DFT results

We ran RPBE ΔSCF on r2SCAN+rVV10 geometries on a surface Rh atom (bonded to H and 9 Rh; level with the adsorbate-free surface's top heavy atom; one of 7 alike) beside the adsorbed product of the step SiH3* → SiH2* + H* (earlier: SiH4 dissociates at its bond to H) on bare Rh(111) (coverage 1.01 per nm²) (remark: its lab check passed, but had no case like this; two H had left the Si atom beforehand, which the equation doesn't show; the product may have lower forms) and found that its rhodium 3d5/2 electron binding energy below the Fermi level after calibration against a single experimental peak is 306.84 eV and its E_B(Rh 3d5/2) − E_B(substrate Rh 3d5/2) is -0.38 eV.